When tris(N,N'-diisopropylformamidinato)indium adsorbed on α-cristobalite SiO2(101) with 4.9 single silanols per nm² (coverage 0.61 per nm², intact) is calculated with r2SCAN+rVV10, the net Bader charge on the adsorbate is 0.08 e and the vacuum level shift on adsorption is -0.57 eV.